First-principles data

Within r²SCAN, B1 chromium monocarbide is found to have a volume of 9 Å3/atom.
Within LDA, tungsten digermanide (space group I4/mmm) ((001) biaxial strain, ε = -2%) is found to have a volume of 14 Å3/atom.
Within GFN1-xTB (tight binding), Si2GeSn (space group Fmm2) (uniaxially strained by +1% along [001]) is found to have a volume of 26 Å3/atom.
BaCaTiSnO6 (space group F-43m) was studied in vdW-DF2, where its volume equals 14 Å3/atom.
Within PBEsol, CsCuS (space group Cmcm) (+2.4% uniaxial strain along [010]) is found to have a volume of 33 Å3/atom.
Within PBEsol, Al3GaO4 (space group P1) (uniaxially strained by -1.2% along [001]) is found to have a volume of 15 Å3/atom.
Cs4Au2SbAs (space group Amm2) was studied in r2SCAN+rVV10+SOC, where its volume equals 38 Å3/atom.
Li2TeS3 (space group Cc) was studied in PET-OMAD-S (machine-learned potential), where its volume equals 19 Å3/atom.